| Formula | Symmetry | Functional | Result |
|---|---|---|---|
| SbAsSe₃ | P2₁/c | DFT (r2SCAN) | calculated least direct gap 1.78 eV |
| LiCrO2 | Fd-3m | r2SCAN+U | calculated band gap 3.43 eV |